Calculated properties

InNbO4 [Cmmm] by DFT-PBEsol → formation enthalpy -2.3 eV atom⁻¹
Sr2Li2CoO2S2 [I4/mmm] by OFR2 → near-Fermi-level density of states (DOS, window half-width ≈ 0.2 eV) 0.251 states/eV per atom, spin polarisation near the Fermi level -63.28 %, maximum site-projected spin moment 1.318 Bohr magnetons
La6P2SeS3 [C2] by vdW-DF-C09 → near-Fermi-level density of states (DOS, window half-width ≈ 0.4 eV) 0.461 states/eV per atom
BaSiSe3 [C2/m] by SevenNet-0+D3(BJ) (machine-learned potential) → G_Hill 7.67 GPa, Hill Young's modulus E_H 20.52 GPa, Poisson's ratio (Hill) 0.337, polycrystalline longitudinal sound velocity 2.585 km s⁻¹, isotropic aggregate V_S 1.281 km s⁻¹, elastic Debye temperature θ_D 140.0 K
AgCuCdSnSeS3 [P1], (010) in-plane biaxial strain of -1.5% by DFT (LDA) → strain energy E_s 2.266 meV/atom, ⟨σ_∥⟩ (tension positive) -1.077 GPa
KGaGeSeS3 [P1] by DFT-HSE06 → cell volume per atom 28 Å^3/atom
Sc4Zr2ZnGaC2 [I4/mmm] by r²SCAN-L → cell volume per atom 18 Å^3/atom
In2AlSb3 [Cmc2_1] by DFT-r2SCAN → theoretical direct gap E_g,dir 0.684 eV